a-InGaZnO4 at a low density of 5.24 g/cm³, O atom (bonded to 2 Ga and 1 Zn at 1.81 to 1.97 Å), melt-quench model no. 8, without defects by HSE06 on r2SCAN geometries (remark: such values missed their lab check; a learned potential made the glass; the sign means little, as η is near 1) → ¹⁷O NMR quadrupolar coupling parameter C_Q 4.51 MHz